[transition-state theory on r²SCAN+rVV10] amorphous HfSiO4, reaction Si-O + H2S → Si-SH + H-O of one molecule with one Si-O bond, at one 1.66 Å bond picked as typical, with the attacked Si bonded to 4 O, and the leaving O to 1 Si and 2 Hf at angles of 100° and 101° to the bond (remark: not checked against measurements; a learned potential made the glass; may be several orders of magnitude too high; the search is unsure in glasses with a metal; leaves out any barrier to the bond's final parting; a higher saddle may lie on the way; no tunnelling or back reaction): log10 of the rate constant in s⁻¹ (once the molecule is beside the bond, 25 °C) = -19.8, log10 of the rate per bond in s⁻¹ (in equilibrium with the gas at 1 bar, 25 °C) = -29.9
[transition-state theory on r²SCAN+rVV10] Si-rich a-SiN:H with 13 at.% H (Si52N56H16 model), reaction Si-Si + NH3 → Si-NH2 + H-Si of one molecule with one Si-Si bond, at one representative 2.34 Å bond, attacked Si coordinated to 3 N and 1 Si, leaving Si coordinated to 2 N and 2 Si at 98°, 118° and 121° to that bond (remark: not checked against measurements; the glass is a bond-switching model; other bonds change too; may be several orders of magnitude too high; includes the molecule's move from another atom, where it may react more easily; leaves out any barrier to the bond's final parting; no tunnelling or back reaction): log10 of the rate constant in s⁻¹ (once the molecule is beside the bond, 25 °C) = -7.4
[transition-state theory on r²SCAN+rVV10] amorphous Zn2SiO4 network, reaction Si-O + NH3 → Si-NH2 + H-O of one molecule with one Si-O bond, one scissile bond of 1.65 Å chosen for a low-energy product, 4 O around the attacked Si, 1 Si and 2 Zn around the leaving O at 119° and 123° to the scissile bond (remark: not checked against measurements; a learned potential made the glass; other bonds change too; may be several orders of magnitude too high; the search is unsure in glasses with a metal; includes the molecule's move from another atom, where it may react more easily; rough, as the saddle's unstable mode wasn't resolved; no tunnelling or back reaction): log10 of the rate constant in s⁻¹ (once the molecule is beside the bond, 25 °C) = 8.2
[r²SCAN+rVV10 + harmonic transition-state theory on rescaled rev-vdW-DF2 geometries and vibrations] N out-diffusion at Si-terminated NiSi2(111), nitrogen overlayer of 5.9 atoms/nm² (3 per cell), most loosely bound atom migrating from its most stable interstitial site in the top 2.58 Å to its most stable adsorption site, others left adsorbed (remark: not checked against measurements; the layer reconstructs the surface, and other reconstructions may be lower; a whole plane shifted sideways, so it may depend on the slab's size; the saddle leads to a state with a displaced host atom): log10 of the rate constant in s⁻¹ (200 °C) = -0.4, log10 of the rate constant in s⁻¹ (300 °C) = 2.0, log10 of the rate constant in s⁻¹ (400 °C) = 3.7
[BEEF-vdW + harmonic transition-state theory on rescaled rev-vdW-DF2 geometries and vibrations] fluorine in-diffusion at the Al-terminated (001) surface of θ-CuAl2, 1.4 F atoms/nm², from the lowest-energy site within 2.15 Å below the surface to the lowest-energy site at a depth of 2.15–5 Å (remark: not checked against measurements): log10 of the rate constant in s⁻¹ (200 °C) = 7.8, log10 of the rate constant in s⁻¹ (300 °C) = 8.7, log10 of the rate constant in s⁻¹ (400 °C) = 9.3
[rev-vdW-DF2 + harmonic transition-state theory] near-surface diffusion of O deeper into Ni/Si-terminated NiSi(010), axes b < a < c, 1.7 O atoms/nm², from its most stable site up to 2.15 Å deep to that 2.15 to 4.3 Å deep (remark: not checked against measurements; rough, as the saddle is mainly a motion of other atoms; the saddle leads to a state with a displaced host atom): log10 of the rate constant in s⁻¹ (200 °C) = 5.9, log10 of the rate constant in s⁻¹ (300 °C) = 7.1, log10 of the rate constant in s⁻¹ (400 °C) = 8.0
[rev-vdW-DF2 + harmonic transition-state theory] inward diffusion of O at the Mo/Si-terminated tetragonal MoSi2(110) surface, 1.9 O atoms/nm², from its most stable site on the surface to that up to 2.15 Å deep (remark: not checked against measurements): log10 of the rate constant in s⁻¹ (200 °C) = -9.9, log10 of the rate constant in s⁻¹ (300 °C) = -5.9, log10 of the rate constant in s⁻¹ (400 °C) = -3.1
[RPBE + harmonic transition-state theory on rescaled rev-vdW-DF2 geometries and vibrations] inward diffusion of O at the W(100) surface, 1.2 O atoms/nm², from its most stable site up to 2.15 Å deep to that 2.15 to 4.3 Å deep (remark: the same calculation in rev-vdW-DF2 missed its lab check): log10 of the rate constant in s⁻¹ (200 °C) = 7.3, log10 of the rate constant in s⁻¹ (300 °C) = 8.2, log10 of the rate constant in s⁻¹ (400 °C) = 8.8
[BEEF-vdW + harmonic transition-state theory on rescaled rev-vdW-DF2 geometries and vibrations] outward diffusive transport of N at the mixed Si–Ti termination of TiSi(210), axes b < c < a, the most weakly bound atom of an adsorbed layer of 5.1 N atoms/nm² (5 per cell), with the others left on the surface, from its most stable site up to 2.15 Å deep to that on the surface (remark: not checked against measurements): log10 of the rate constant in s⁻¹ (200 °C) = 4.9, log10 of the rate constant in s⁻¹ (300 °C) = 6.3, log10 of the rate constant in s⁻¹ (400 °C) = 7.3